First-principles data

At the r²SCAN+rVV10 level, P63/mmc AuSn(10-10) on I4/mmm Sr2TiO4(110) shows a shortest distance across the interface of 2.08 angstrom and an interfacial dipole of 1.16 eV.

At the r²SCAN+rVV10 level, orthorhombic SrN$_{6}$(001) with a hexagonal Hf(0001) overlayer shows a shortest distance across the interface of 2.04 angstrom and an interfacial dipole of 0.195 eV.

According to r²SCAN+rVV10, cubic CdS(110) with a hexagonal La(0001) overlayer has a shortest distance across the interface of 2.73 angstrom and an interfacial dipole of -1.19 eV.

According to r²SCAN+rVV10, rhombohedral Sr$_{3}$V$_{2}$O$_{8}$(01$\bar{1}$5) with a TaN(10$\bar{1}$0) [P$\bar{6}$2m] overlayer has a shortest distance across the interface of 1.98 angstrom.

According to r²SCAN+rVV10, Pm-3m RuAl(100) on C2/m Y2Si2O7(110), fit 2 has a shortest distance across the interface of 2.11 angstrom and an interfacial dipole of 0.947 eV.

At the r²SCAN+rVV10 level, cubic InP(110) with a monoclinic NbAs$_{2}$(001) overlayer shows a shortest distance across the interface of 2.47 angstrom and an interfacial dipole of -0.869 eV.

According to r²SCAN+rVV10, tetragonal BaTiO$_{3}$(100) with a trigonal Co$_{2}$AlSi$_{2}$(01$\bar{1}$1) overlayer has a shortest distance across the interface of 1.72 angstrom and an interfacial dipole of 0.363 eV.

According to r²SCAN+rVV10, P6/mmm ThNi2(0001) on Pm-3m CsPbF3(100) has a shortest distance across the interface of 2.26 angstrom and an interfacial dipole of 0.274 eV.

According to r²SCAN+rVV10, tetragonal ZnGeP$_{2}$(101) with a cubic Al(110) overlayer has a shortest distance across the interface of 2.43 angstrom and an interfacial dipole of -0.327 eV.

According to r²SCAN+rVV10, cubic Rb$_{2}$O(111) with a cubic HfRu(111) overlayer has a shortest distance across the interface of 2.04 angstrom and an interfacial dipole of 3.92 eV.

According to r²SCAN+rVV10, trigonal SiO$_{2}$(10$\bar{1}$0) with an orthorhombic MgB$_{7}$(011) overlayer has a shortest distance across the interface of 1.49 angstrom.

At the r²SCAN+rVV10 level, cubic RbCaF$_{3}$(100) with a cubic HfN(100) overlayer shows a shortest distance across the interface of 2.34 angstrom and an interfacial dipole of 2.84 eV.

At the r²SCAN+rVV10 level, trigonal BaMg$_{2}$Bi$_{2}$(0001) with a cubic Nb(111) overlayer shows a shortest distance across the interface of 2.83 angstrom and an interfacial dipole of 0.725 eV.

According to r²SCAN+rVV10, hexagonal CdS(10$\bar{1}$0) with a cubic Ta(111) overlayer has a shortest distance across the interface of 2.41 angstrom and an interfacial dipole of -0.521 eV.

At the r²SCAN+rVV10 level, R-3m RbPrSe2(10-14) on R-3m B6P(10-11) shows a shortest distance across the interface of 2.05 angstrom and an interfacial dipole of -2.42 eV.

According to r²SCAN+rVV10, cubic ErNiSb(100) with a tetragonal TiAl(001) overlayer has a shortest distance across the interface of 2.45 angstrom and an interfacial dipole of 1.06 eV.

According to r²SCAN+rVV10, cubic Gd$_{2}$O$_{3}$(110) with a cubic LuMg(110) overlayer has a shortest distance across the interface of 2.07 angstrom and an interfacial dipole of 2.70 eV.

According to r²SCAN+rVV10, Cmcm ZrSi2(010) on Fd-3m Ge(100) has a shortest distance across the interface of 2.58 angstrom and an interfacial dipole of -1.09 eV.

At the r²SCAN+rVV10 level, rhombohedral BaTiO$_{3}$(11$\bar{2}$0) with a cubic Al(110) overlayer shows a shortest distance across the interface of 1.75 angstrom and an interfacial dipole of 0.679 eV.

According to r²SCAN+rVV10, tetragonal BaHfN$_{2}$(001) with a monoclinic CuAl(001) overlayer has a shortest distance across the interface of 1.95 angstrom and an interfacial dipole of 3.58 eV.

According to r²SCAN+rVV10, tetragonal ScPO$_{4}$(110) with a cubic ScPt(110) overlayer has a shortest distance across the interface of 2.15 angstrom and an interfacial dipole of -0.389 eV.

At the r²SCAN+rVV10 level, tetragonal FeF$_{2}$(110) with a rhombohedral PdCoO$_{2}$(0001) overlayer shows a shortest distance across the interface of 1.88 angstrom and an interfacial dipole of 3.20 eV.

At the r²SCAN+rVV10 level, P4/mmm TiAlN2(110) [rock salt (100)] on Pnma Sb2Se3(101), fit 2 shows a shortest distance across the interface of 2.46 angstrom and an interfacial dipole of -2.12 eV.

At the r²SCAN+rVV10 level, Fm-3m ThSe(100) on F-43m ZnS(110) shows a shortest distance across the interface of 2.66 angstrom and an interfacial dipole of -1.64 eV.